Calculated properties

Formula	Space group	Case	Functional	Total magnetic moment per atom [μB per atom]
MoCoPt2	Pmm2, No. 25	spins parallel	DFT (r2SCAN)	0.6